We ran LDA on the Ta(Nb) defect (site 1 of 2) in NbWS₄ [Cm] (substituted fraction x = 1/6) and found that its density of electronic states g(E) within roughly 0.4 eV on either side of the Fermi level is 0.361 states/eV per atom.

We ran HSE06 on the Sb(Te) defect in Ag₂HgGeS₂Te₂ [Fmm2] (substituted fraction x = 1/8) and found that its density of electronic states g(E) within roughly 0.4 eV on either side of the Fermi level is 0.094 states/eV per atom.